Calculated properties

At the LDA level, Li5Pd [P-62m] shows a V/N of 14.9 A^3/atom.
At the PET-OMat-S (machine-learned potential) level, ordered AgBSe0.5Te1.5 [C2] ((001)-plane biaxial strain: -1.5%) shows a V/N of 22.9 A^3/atom.
At the r²SCAN level, InGa3O6 [R-3] (on the lattice of InAl3O6) shows an avg. NN distance rNN of 1.885 Å and an average of the 6 shortest interatomic distances from the Ga site of 1.978 Å.
According to PET-OMat-S (machine-learned potential), Sc3Pt2 [P-3m1] has a Hill shear modulus of 41.78 GPa, a Young's modulus (Voigt–Reuss–Hill average) of 110.8 GPa, an elastic constant C11 of 157.2 GPa, an elastic constant C12 of 79.08 GPa, an elastic constant C13 of 81.70 GPa and an elastic constant C33 of 159.2 GPa.
At the GGA-PBEsol level, AuAsO2 [P21/m] (remark: doubtful) shows an ε(0) of 28.0.
According to MACE-MPA-0+D3(BJ) (machine-learned potential), BeCd5Te6 [R3] has a V/N of 32.4 A^3/atom.
At the r2SCAN+rVV10 level, ZrRu2N3 [P4/mmm] shows a V/N of 10.6 A^3/atom.
At the LDA level, MoCoRh5Ga [Pmmm] shows a V/N of 13.0 A^3/atom.
At the r²SCAN level, ordered Rb2Se0.5Te0.5 [R-3m] ((11-20)-plane biaxial strain: -2.4%) (remark: without LO-TO splitting) shows a top zone-centre optical mode of 112 cm-1.
At the HSEsol level, ordered MgSe0.2Te0.8 [I-4m2] ((001)-plane biaxial strain: -1%) shows a theoretical energy gap of 2.93 eV.
At the r²SCAN level, Cd2SeO [Cm] shows a formation energy of -0.88 eV/atom.
According to HSE, Fe6Al3VSi2 [Cmmm] has an electronic DOS in a window of about ±0.4 eV centered on the Fermi energy of 0.294 states/eV per atom, a Hill shear modulus of 163.0 GPa, a Young's modulus (Voigt–Reuss–Hill average) of 399.2 GPa, a highest Gamma-point phonon wavenumber of the calculated cell of 438.1 cm-1, an alloy formation enthalpy from the P4/mmm parent compounds Fe2AlSi and Fe2AlV of -45.13 meV/atom and a Voigt-Reuss-Hill Poisson ratio ν_VRH of 0.225.
At the r²SCAN level, Ga2BNP2 [Cm] shows a V/N of 14.2 A^3/atom.
According to LDA, ordered Cd0.75Hg0.25S0.25Te0.75 [P3m1] ([11-20] axis strained uniaxially by -1.5%) has a theoretical energy gap of 0.00 eV.
According to GGA-PBEsol, Rb2MgSiTe4 [I-42m] has an incompressibility of 18 GPa.
According to r2SCAN+D3(BJ), LiI [P-3m1] (-0.5% uniaxial strain along [1-100]) has a minimum optical phonon frequency ω_min at the Γ point (imaginary modes negative) of 47.35 cm-1.
At the HSE level, In2AlNSb2 [P3m1] shows an electronic DOS in a window of about ±0.2 eV centered on the Fermi energy of 0.126 states/eV per atom.
At the rVV10 level, TlCdFI2 [P21/m] (on the lattice of TlCdFBr2) shows a minimum optical phonon frequency ω_min at the Γ point (imaginary modes negative) of 34.72 cm-1.
At the GGA-PBEsol level, CaCdAl8O14 [C2] shows a formation energy of -2.89 eV/atom.
At the DD-r2SCANH level, Ba2SnPbO6 [C2/m] (+1% uniaxial strain along [100]) shows a theoretical energy gap of 1.86 eV.
At the r²SCAN level, Pb3HgTe4 [R3m] (on the lattice of Cd3HgTe4) shows an avg. NN distance rNN of 2.969 Å and an average of the 4 shortest interatomic distances from the Pb site of 3.006 Å.
At the PET-MAD-S 1.6 (machine-learned potential) level, ordered CsAcSe0.5S1.5 [Pm] shows a V/N of 35.3 A^3/atom.
According to PET-OMat-S (machine-learned potential), ordered Mg2Zn0.5Hg1.5La [Amm2] has a highest Gamma-point phonon wavenumber of the calculated cell of 262.3 cm-1.
According to r2SCAN+SOC, Zn2PbSeS3 [Cm] has a directional harmonic mean hole mass ⟨1/mh*⟩⁻¹ of 0.296 m_e.